Task: estimate the HSE06 on r2SCAN geometries result for an O atom (neighbours Zn at 1.98 Å (which has 4 O), In at 2.06 Å (5 O), In at 2.10 Å (5 O); 2.53 Å from the defect) at an O vacancy (charge 0; the missing O was bonded to 2 In and 2 Zn; nearest metals In at 2.0 Å, Zn at 2.0 Å, Zn at 2.1 Å, In at 2.4 Å and Zn at 3.4 Å) in amorphous In-Zn oxide (In:Zn = 1:2) (remark: such values missed their lab check; a learned potential made the glass; it may ionize in a larger cell).
Answer: nuclear quadrupole coupling constant C_Q of ¹⁷O 5.87 MHz and EFG asymmetry parameter η 0.62

Q: What does LAK on r2SCAN geometries give for an O atom (of a hydroxyl; neighbours Ga at 1.89 Å (which has 5 O), Ga at 1.94 Å (3 O); H at 0.970 Å; 0.97 Å from the defect) at interstitial H (charge -1; as a hydroxyl; nearest metals Ga at 2.4 Å, Ga at 2.4 Å, Zn at 2.9 Å, Ga at 2.9 Å and Ga at 3.3 Å) in Ga-Zn-O in the amorphous phase (Ga:Zn at. ratio 5:1) (remark: such values missed their lab check; a learned potential made the glass; metals trap two of the electrons, and in HSE06 such forms are almost never as stable as charge +1)?
A: The nuclear quadrupole coupling constant C_Q of ¹⁷O is 7.75 MHz and the EFG asymmetry parameter η is 0.86.

Task: estimate the r²SCAN result for an O atom (bonded to 2 In and 1 Ga; 2.77 Å from the defect) at an O vacancy holding one H (charge +1; as H on metal; the missing O was bonded to 1 Ga and 2 Zn; nearest metals Ga at 1.5 Å, Zn at 2.0 Å, Zn at 2.6 Å, Ga at 2.9 Å and Ga at 2.9 Å) in a-InGaZnO4 (cooling rate 3 K/ps) (remark: such values missed their lab check; a learned potential made the glass; includes a lasting rearrangement of the glass).
Answer: nuclear quadrupole coupling constant C_Q of ¹⁷O 4.58 MHz and EFG asymmetry parameter η 0.86

Q: What does r²SCAN give for an O atom (bonded to 1 Ga and 3 Zn; 2.79 Å from the defect) at an O vacancy holding two H (charge +2; as one H on metal and a hydroxyl; the missing O was bonded to 1 In, 1 Ga and 2 Zn; nearest metals In at 2.0 Å, Zn at 2.2 Å, Zn at 2.4 Å, Ga at 2.6 Å and Zn at 3.5 Å) in amorphous In-Ga-Zn-O (In:Ga:Zn = 1:1:2) (remark: such values missed their lab check; a learned potential made the glass; includes a lasting rearrangement of the glass; the sign means little, as η is near 1)?
A: The nuclear quadrupole coupling constant C_Q of ¹⁷O is -3.26 MHz and the EFG asymmetry parameter η is 0.91.